Simulation summary

Within DFT (LDA), the (001) surface of Tl2CdGeSe4 (I-42m) (16.7 Å film) (remark: doubtful: it includes the strain energy of another functional's geometry) is found to have a surface energy of 0.84 J m⁻².
Within DFT (PBEsol), orthorhombic CuGeNO (Pmc21, #26) is found to have a volume of 13.2 Å³/atom.